Calculated properties

ScInZnSe$_3$ [Cmcm, #63] by PET-OMAD-S (machine-learned potential) → lowest Γ-point phonon frequency excluding acoustic modes (imaginary reported as negative) 25.33 cm-1
SrAg$_4$Sb$_2$ [R$\bar{3}$m, #166], ε = +3% along [11$\bar{2}$0], all other strain components zero by PET-OMat-S (machine-learned potential) → lowest Γ-point phonon frequency excluding acoustic modes (imaginary reported as negative) 23.11 cm-1